Calculated properties

Zr6In3CAs2 in Cm by optB86b-vdW (remark: doubtful: it includes the strain energy of another functional's geometry) → energy relative to the composition-weighted average of Zr2InAs and Zr2InC in their R3m forms 40.75 meV per atom